First-principles data

SiGe3 (R3m), +1.5% biaxial strain in the (0001) plane by hybrid DFT (HSE06) -> volume 22.7 A^3/atom